First-principles data

Compound	Space group	Case	Theory	Remark	Shortest Ir–Ir bond length at peak stress among bonds present in the unstrained crystal [Å]	d_max(Ir–Ir) at peak stress over the neighbour pairs of the undeformed lattice [Å]
Ir	Fm-3m, #225	(111)[11-2] shear with a fixed superimposed hydrostatic pressure of 4 GPa, other stresses relaxed to their hydrostatic values, stress and strain in excess of the hydrostatic preload	r2SCAN meta-GGA	past the first instability in r2SCAN	2.67	2.94